Compound	Space group	Case	Functional	Remark	Result	experimental value
Ag$_{2}$SiS$_{3}$	Cmc2$_{1}$	-	mBJ	-	hole mass (harmonic mean over directions) 1.102 m_e	-
KNa2P	Pmmn	-	SCAN+rVV10	doubtful	hole mass (harmonic mean over directions) 0.465 m_e	-
SrNiO$_{3}$	P6$_{3}$mc	-2.25% biaxial strain in the (11-20) plane	PBEsol	doubtful	hole mass (harmonic mean over directions) 3.637 m_e	-
Ba3ZnO4	Amm2	-	LDA	doubtful	hole mass (harmonic mean over directions) 2.112 m_e	-
Au$_{2}$GeSe$_{3}$	Cmc2$_{1}$	+1.5% biaxial strain in the (100) plane, other dimensions held	r²SCAN+D3(BJ)	-	hole mass (harmonic mean over directions) 0.784 m_e; energy relative to the unstrained cell 2.215 meV/atom; mean in-plane stress, positive in tension 1.008 GPa	-
CdCr2SnO6	R3	-	PBEsol	doubtful	hole mass (harmonic mean over directions) 3.047 m_e	-
Na2ZnSiTe4	I-4	-	r2SCAN	-	hole mass (harmonic mean over directions) 0.451 m_e	-
Ba$_{2}$BiBr	R$\bar{3}$m	-	r2SCAN	-	hole mass (harmonic mean over directions) 0.573 m_e; shear modulus (Hill average) 12.39 GPa; Young's modulus (Hill average) 31.10 GPa; elastic constant C11 42.96 GPa; elastic constant C12 14.68 GPa	-
Cs2AgBiCl6 double perovskite	Fm-3m	-2.25% biaxial strain in the (001) plane	GLLB-SC	-	hole mass (harmonic mean over directions) 0.451 m_e	-
CuAlS$_{2}$	P4$_{2}$/m	-	PBEsol+D3	-	hole mass (harmonic mean over directions) 1.090 m_e	CuAlS2 (I-42d): hole mass 1.1 m_e (single crystal, heavy holes, topmost valence band V1, from exciton translation mass 1.0-1.3, exciton reflectivity analysis)
alpha′-Ga$_{2}$S$_{3}$	Cc	+1.12% shear strain between [001] and [010]	PBEsol	doubtful	hole mass (harmonic mean over directions) 0.662 m_e	-
BaCuTeF	P4/nmm	on the lattice of BaCuSeF	LDA	-	hole mass (harmonic mean over directions) 0.399 m_e	-
C8H14O4	P1	at 1.5 GPa	PBEsol+D3	doubtful	hole mass (harmonic mean over directions) 3.220 m_e	-
C$_{6}$H$_{16}$I$_{2}$N$_{2}$Pd	C2/c	at 2 GPa	r²SCAN-L	doubtful	hole mass (harmonic mean over directions) 2.002 m_e	-
CF$_{5}$NS$_{2}$	P$\bar{1}$	+2% biaxial strain in the (100) plane, other dimensions held	rev-vdW-DF2	doubtful	hole mass (harmonic mean over directions) 6.598 m_e	-
Rb$_{3}$TaSeTe$_{3}$	Cm	Cm order with 47% unlike pairs	PBEsol	-	hole mass (harmonic mean over directions) 0.976 m_e	-
double perovskite Sr$_{2}$AlNbO$_{6}$	-	+2.25% biaxial strain in the (111) plane	HISS	doubtful: the result may have an error that comes from the set-up or the analysis	hole mass (harmonic mean over directions) 1.170 m_e	-
BeZn3S2Se2	R3m	-	HLE16	-	hole mass (harmonic mean over directions) 0.573 m_e	-
InGa4N5	Cm	at 1.5 GPa	PBEsol	-	hole mass (harmonic mean over directions) 0.311 m_e	-
B3Sb2As	P3m1	-	r2SCAN	-	hole mass (harmonic mean over directions) 0.204 m_e	-
Zn$_{4}$HgS$_{2}$Te$_{3}$	Cm	-	PBEsol	-	hole mass (harmonic mean over directions) 0.391 m_e	-
RbIBr	Cm	on the lattice of CsIBr	PBEsol	doubtful	hole mass (harmonic mean over directions) 0.357 m_e	-
RbPbI$_{3}$	R$\bar{3}$c	-	r2SCAN	-	hole mass (harmonic mean over directions) 0.264 m_e	-
C$_{4}$Cl$_{6}$	C2/m	-	r²SCAN+D3(BJ)	-	hole mass (harmonic mean over directions) 2.171 m_e	-
CdPb$_{4}$S$_{5}$	I4/mmm	+1% uniaxial strain along [100]	r2SCAN	-	hole mass (harmonic mean over directions) 0.259 m_e; energy relative to the unstrained cell 0.458 meV/atom; uniaxial stress, positive in tension 0.618 GPa	-
Zn2Cd2S2SeTe	Aem2	-	r2SCAN	doubtful	hole mass (harmonic mean over directions) 0.480 m_e	-
Pb$_{4}$CdSe$_{5}$	I4/mmm	-	PBEsol	doubtful: the gap is so narrow that the bands may be inverted	hole mass (harmonic mean over directions) 0.218 m_e	-
CaPb$_{2}$Hf$_{3}$O$_{9}$	Cmmm	at 1.5 GPa	PBEsol	doubtful	hole mass (harmonic mean over directions) 1.635 m_e	-
Pb$_{2}$Ti$_{4}$O$_{9}$F$_{2}$	C2/m	+1% biaxial strain in the (010) plane	r2SCAN	-	hole mass (harmonic mean over directions) 2.563 m_e; energy relative to the unstrained cell 1.180 meV/atom; mean in-plane stress, positive in tension 1.861 GPa	-
Cd$_{5}$Zn$_{2}$Se$_{7}$	R3m	+1.5% biaxial strain in the (0001) plane, other dimensions held	PBEsol	-	hole mass (harmonic mean over directions) 0.170 m_e; energy relative to the unstrained cell 3.789 meV/atom; mean in-plane stress, positive in tension 1.716 GPa	-
Sr2CdH6	I4/mmm	-	r2SCAN	doubtful	hole mass (harmonic mean over directions) 0.316 m_e	-
rhombohedral CrCl$_{3}$	-	-	rev-vdW-DF2	doubtful	hole mass (harmonic mean over directions) 2.844 m_e	-